r²SCAN predicts that ScAuCs₂H₆ (Cm, monoclinic) has a harmonic mean of the directional hole effective masses of 2.640 mₑ.
r²SCAN gives Ba4RhAsBr2 (P2/m) (remark: doubtful) a harmonic mean of the directional hole effective masses of 1.405 mₑ.
r²SCAN predicts that Al₂Ca₂Se₅ (Ima2, orthorhombic) (remark: doubtful) has a harmonic mean of the directional hole effective masses of 0.554 mₑ.
AM05 gives Ba₂HFCl₂ (P4̄m2, tetragonal) (remark: doubtful) a harmonic mean of the directional hole effective masses of 3.475 mₑ.
HISS gives Cd₄Mg₂S₃Se₃ (Cm, monoclinic) (remark: doubtful) a harmonic mean of the directional hole effective masses of 0.578 mₑ.
r²SCAN+rVV10 gives TiCdCu₂S₂Se₂ (Fmm2, orthorhombic) (remark: doubtful) a harmonic mean of the directional hole effective masses of 0.948 mₑ.
r²SCAN+SOC gives RbCdCl3 (P63/mmc) a harmonic mean of the directional hole effective masses of 1.308 mₑ.
HSE gives AlGaNP (Cc, monoclinic) (remark: doubtful) a harmonic mean of the directional hole effective masses of 0.478 mₑ.
HSE predicts that Bi₃Ir₄SbP₄ (P1, triclinic) has a harmonic mean of the directional hole effective masses of 0.363 mₑ and an energy of mixing ΔE_mix (reference states: IrSbP and IrBiP, both in space group P21/c) of 6.249 meV per atom.
r²SCAN gives LiLaCaS₃ (C2/m, monoclinic) a harmonic mean of the directional hole effective masses of 1.441 mₑ.
r²SCAN predicts that NaICl2 (C2/c) (remark: doubtful) has a harmonic mean of the directional hole effective masses of 1.688 mₑ.
DFT-LDA predicts that HgMgO₂ (R3̄m, rhombohedral) has a harmonic mean of the directional hole effective masses of 1.264 mₑ, an elastic constant C11 of 154.8 GPa, an elastic constant C12 of 59.28 GPa, an elastic constant C13 of 73.57 GPa and an elastic constant C33 of 451.6 GPa.
GGA-PBEsol predicts that LiCsSeO₄ (F4̄3m, cubic) (remark: doubtful) has a harmonic mean of the directional hole effective masses of 2.726 mₑ.
r²SCAN+rVV10 predicts that InMgRbCl₆ (P312, trigonal) (remark: doubtful) has a harmonic mean of the directional hole effective masses of 2.256 mₑ.
r²SCAN gives HgLi₂SiS₂Se₂ (C2, monoclinic) a harmonic mean of the directional hole effective masses of 1.304 mₑ.
r²SCAN+D3(BJ)-ATM predicts that C₂INO (P1̄, triclinic) (remark: doubtful) has a harmonic mean of the directional hole effective masses of 2.320 mₑ.
r²SCAN+D3(BJ) predicts that Cs2KLa3Te6 (C2/m) has a harmonic mean of the directional hole effective masses of 0.522 mₑ.
GGA-PBEsol gives Ba₄TeSe₃ (R3̄m, rhombohedral) a harmonic mean of the directional hole effective masses of 0.551 mₑ, a VRH shear modulus G of 21.38 GPa, a Young's modulus E in the Hill approximation of 54.00 GPa, an elastic constant C11 of 64.67 GPa and an elastic constant C12 of 20.61 GPa.
GGA-PBEsol predicts that GaB₃P₄ (Cm, monoclinic) (remark: doubtful: the gap is so narrow that the bands may be inverted) has a harmonic mean of the directional hole effective masses of 0.325 mₑ.
GGA-PBEsol predicts that NbRb₂O₃F (I4mm, tetragonal) has a harmonic mean of the directional hole effective masses of 1.649 mₑ.
DFT-LDA predicts that Al₄InAs₄Sb (Imm2, orthorhombic) has a harmonic mean of the directional hole effective masses of 0.176 mₑ.
LDA+SOC gives RhKSe₂ (P3̄m1, trigonal) a harmonic mean of the directional hole effective masses of 1.449 mₑ.
TASK gives Cd₂Be₂S₃Se (P3m1, trigonal) a harmonic mean of the directional hole effective masses of 0.599 mₑ.
TM predicts that SrNaAs (F4̄3m, cubic) (remark: doubtful) has a harmonic mean of the directional hole effective masses of 1.201 mₑ.
HSE gives MgCu₂I₄ (I4̄2m, tetragonal) a harmonic mean of the directional hole effective masses of 0.702 mₑ.
r²SCAN+D3(BJ) predicts that CdK₂SiSe₄ (I4̄, tetragonal) (remark: doubtful) has a harmonic mean of the directional hole effective masses of 0.807 mₑ.
r²SCAN gives RbK2TlCl4 (P2/m) (remark: doubtful) a harmonic mean of the directional hole effective masses of 1.807 mₑ.
r²SCAN predicts that Cu₂MgSe₂ (P3̄m1, trigonal) has a harmonic mean of the directional hole effective masses of 0.632 mₑ.
DFT-LDA gives I2BrF (C2/m) (remark: doubtful) a harmonic mean of the directional hole effective masses of 1.450 mₑ.
DFT-LDA predicts that ScSr₂O₃H (I4mm, tetragonal) (remark: doubtful) has a harmonic mean of the directional hole effective masses of 2.259 mₑ.
GGA-PBEsol gives RbBrCl₂ (P6₃/mmc, hexagonal) (remark: doubtful) a harmonic mean of the directional hole effective masses of 2.244 mₑ.
r²SCAN+D4 gives Hg₂Cd₃MgTe₆ (P3m1, trigonal) a harmonic mean of the directional hole effective masses of 0.151 mₑ.